Calculated properties

Formula, Space group, Theory, Colour parameter L*, Colour parameter a*, "CIELAB b* (+ yellow, − blue)", Chroma C*
nickel monoaluminide (NiAl), "R-3, rhombohedral", r2SCAN, 74, 1, -1, 1
Ca2Cu3Ga4Al, "P-4m2, tetragonal", r2SCAN, 83, -6, 13, 14
LaPd2Au3, "Imm2, orthorhombic", r2SCAN, 80, 0.00, 2, 2
Li2NiPdCd2In2, "P-4m2, tetragonal", r2SCAN, 78, 3, 1, 3
LaCu2As2O4Se2, "C2/m, monoclinic", r2SCAN, 59, 6, 0.00, 6
MgZrSb, "P4/nmm, tetragonal", r2SCAN, 73, 0.00, -5, 5
Ca2Cu3AuGe4, "P-4m2, tetragonal", r2SCAN, 80, 5, 24, 25
BaSr2CaZn, "P4/mmm, tetragonal", r2SCAN, 78, 2, 0.00, 2
Y3RuAg2, "P4/mmm, tetragonal", r2SCAN, 76, -4, 12, 12
CaNi5, "P6/mmm, hexagonal", r2SCAN, 82, -1, 6, 6
ZrTaW4, "F-43m, cubic", r2SCAN, 81, -1, -1, 1
Pd4Pt2Cu3, "C2/m, monoclinic", r2SCAN, 84, 0.00, 5, 5
Sr2CuZn7, "P-4m2, tetragonal", r2SCAN, 88, 0.00, 3, 3
Zr6AuZn5, "Immm, orthorhombic", r2SCAN, 78, -1, 3, 4
TaPd2Au2, "C2/m, monoclinic", r2SCAN, 79, 0.00, 3, 3
YSc2P3, "Immm, orthorhombic", r2SCAN, 69, 1, 1, 1
SrYAu2, P4/mmm, r2SCAN, 69, 13, 10, 16
Er2FeSi2, "C2/m, monoclinic", r2SCAN, 74, 2, 3, 4
Zr3TiAl8, "R3m, rhombohedral", r2SCAN, 80, -1, 2, 2
Cs3Ca4F12, "Im-3m, cubic", r2SCAN, 20, -1, -2, 2
Nb5S4, I4/m, r2SCAN, 77, 2, 1, 3
Y2GaSi2, C2/m, r2SCAN, 75, 0.00, 1, 1
CaLa4Sb5, "Immm, orthorhombic", r2SCAN+rVV10, 62, 3, -6, 7
Ca4AgAl3, "Pmm2, orthorhombic", r2SCAN, 83, 2, 1, 2
CaAgZnGa2, I-4m2, r2SCAN, 79, 6, 3, 7
Ru5Ir3, "Cmmm, orthorhombic", r2SCAN, 89, 0.00, 0.00, 0.00
HfCuSiP, "P4/nmm, tetragonal", r2SCAN, 74, -3, 2, 4
MnNiP4, P2/m, r2SCAN, 76, 0.00, 5, 5
SrMg3Au, "P21/m, monoclinic", r2SCAN, 88, 1, 1, 1
Y6PtCu2, "Immm, orthorhombic", r2SCAN, 81, -2, 3, 3
BiIrTe, "P21/c, monoclinic", r2SCAN+rVV10, 76, 0.00, -1, 1
ZrTi3Cu2, "P4mm, tetragonal", r2SCAN, 83, -4, 3, 5